Simulation summary

r2SCAN+rVV10 gives orthorhombic Ac3N2Sb (space group Cmcm) a formation energy relative to the convex hull of 32 meV per atom, a cohesive energy of 5.35 eV atom⁻¹, a ρ of 7.74 g cm⁻³ and a formation energy per atom including spin-orbit coupling of -1.370 eV atom⁻¹.
r2SCAN+rVV10 gives monoclinic C7H10N2O6 (space group C2/c) an average Bader charge of C of 1.03 e, an average Bader charge of H of 0.30 e, an average Bader charge of O of -1.25 e and an average Bader charge of N of -1.33 e.